First-principles data

We ran r2SCAN meta-GGA on trigonal CaAl2Si2 (No. 164) and found that its elastic shear modulus is 47 GPa and its Young's modulus (Y) is 114 GPa. We ran r2SCAN meta-GGA on tetragonal La5CuAg4 (No. 123) and found that its elastic shear modulus is 19 GPa and its Young's modulus (Y) is 50 GPa. We ran r2SCAN meta-GGA on monoclinic BiMg2O4 (No. 12) and found that its elastic shear modulus is 56 GPa and its Young's modulus (Y) is 145 GPa. When rhombohedral zinc fluorozirconate (No. 148) is calculated with r2SCAN meta-GGA, the elastic shear modulus is 22 GPa and the Young's modulus (Y) is 42 GPa. We ran r2SCAN meta-GGA on Zr6PtSn (Pm-3) and found that its elastic shear modulus is 49 GPa and its Young's modulus (Y) is 129 GPa. When rhombohedral Tl2SbAsO6 (No. 146) is calculated with r2SCAN+rVV10, the elastic shear modulus is 29 GPa and the Young's modulus (Y) is 71 GPa. When rhombohedral zinc carbodiimide (No. 166) is calculated with r2SCAN meta-GGA, the elastic shear modulus is 34 GPa and the Young's modulus (Y) is 93 GPa. We ran r2SCAN meta-GGA on nitratine (NaNO3) (R-3c) and found that its elastic shear modulus is 16 GPa and its Young's modulus (Y) is 41 GPa. In the lab, NaNO3 (R-3c) shows a shear modulus of 12 GPa (nitratine, single crystal, 298 K, isotropic average). When rhombohedral Ba4HfO6 (No. 167) is calculated with r2SCAN meta-GGA, the elastic shear modulus is 40 GPa and the Young's modulus (Y) is 103 GPa. We ran r2SCAN meta-GGA on rhombohedral CaNiF6 (No. 148) and found that its elastic shear modulus is 19 GPa and its Young's modulus (Y) is 46 GPa. When tetragonal CaLa2Bi2 (No. 127) is calculated with r2SCAN+rVV10, the elastic shear modulus is 33 GPa and the Young's modulus (Y) is 80 GPa. When Al2Hf5N3 (R-3m) is calculated with r2SCAN meta-GGA, the elastic shear modulus is 131 GPa and the Young's modulus (Y) is 316 GPa. We ran r2SCAN+rVV10 on Y4ZnI5 (C2/m) and found that its elastic shear modulus is 19 GPa and its Young's modulus (Y) is 47 GPa. When tetragonal CuHg2InS4 (No. 121) is calculated with r2SCAN meta-GGA, the elastic shear modulus is 20 GPa and the Young's modulus (Y) is 53 GPa. When orthorhombic YPd (No. 63) is calculated with r2SCAN+rVV10, the elastic shear modulus is 29 GPa and the Young's modulus (Y) is 80 GPa. When monoclinic Hg5Tl7 (No. 12) is calculated with r2SCAN+rVV10, the elastic shear modulus is 3 GPa and the Young's modulus (Y) is 9 GPa.